Calculated properties

Q: What does RPBE-D3//r2SCAN+rVV10 give for hydroxylated α-Al2O3(0001) (15.3 bridging OH per nm²) with adsorbed OsO4 (0.73 intact molecules per nm²) (remark: not checked against measurements)?
A: The ΔE_ads (negative means binding) is -0.65 eV.

Task: estimate the HSE06-D3//r2SCAN+rVV10 result for O3 precursor or reactant on an unpassivated monoclinic HfO2(001) surface (0.95 intact molecules per nm²) (remark: the surface is metastable, as it has a lower form; at best metastable, as a reacted form is lower in r2SCAN+rVV10; a bond of the surface opens).
Answer: ΔE_ads (negative means binding) -1.80 eV